formula & symmetry & method & volume [Å³/atom] \\
\hline
In3GaGe10N16 & P1 & r²SCAN & 12.4 \\